Fe3Ir (space group Fm-3m) by r2SCAN -> mass per unit volume 11.74 g/cm^3, energy relative to competing phases 7 meV atom⁻¹, cohesive energy E_c 5.44 eV per atom, DOS at E_F 0.28 per eV per atom
AgS2Y (space group Pnma) by r2SCAN -> B_0 61 GPa
Pt3Te8(10-10) (space group R-3) by r²SCAN+rVV10 -> work function φ 4.72 eV
Hg4O25Ta4Ti6 (space group P2/c) by r²SCAN+U -> mean atomic volume 12.5 Å³/atom
Ba7Ge2S6 (space group Imm2) by r²SCANh -> formation energy -2.02 eV per atom
CuAl2PN4 (space group I-4) by r2SCAN -> mean atomic volume 9.9 Å³/atom
CsN16Si8Ta4 (space group P-6m2) by r²SCAN+rVV10 -> calculated band gap with SOC 0.00 eV
tetragonal C2Sr (space group I4/mmm) by r²SCAN, without spin-orbit coupling, over all directions -> m_e* 0.48 m_0
AgCr8Ir4Mg2Pd9(001) (space group P4/mmm) by RPBE -> adsorption energy of OH calculated with the RPBE functional -0.49 eV, adsorption energy of HCOO calculated with the RPBE functional -1.49 eV, ΔE_OH* − ΔE_HCOO* calculated with RPBE 1.00 eV
Cs4Rb2MgV2O8Te (space group P-3m1) by an optimally tuned hybrid (PBE-based) -> tuned short-range exact-exchange admixture 44.4 %, quadratic spread of the Wannier function used to tune the functional 3.93 Å²
BaNd2O7Sc2 (space group P42/mnm) by r2SCAN -> B_0 147 GPa
InAlO3 (space group P63/mmc) by HSE06 -> calculated E_gap 4.06 eV
Ga3Te2S (space group Cm) by optB86b-vdW -> E_exfol 17.9 meV/Å²
Mo3Sn(001) (space group P4/nmm) by r2SCAN -> γ_surf 0.36 J m-2
Ag2PdCl4 (space group Pbca), S on Cl's site by r²SCAN+rVV10, against HSE06's band edges -> donor energy level below the bottom of the conduction band 1.82 eV, E_A − E_V of the dopant 1.25 eV, deepest defect level measured from the nearest band edge 1.24 eV
Ba2C12La3Pt4Rb3Zn4 (space group P-3m1) by r²SCAN+rVV10 -> magnetization M 0.00 μB per atom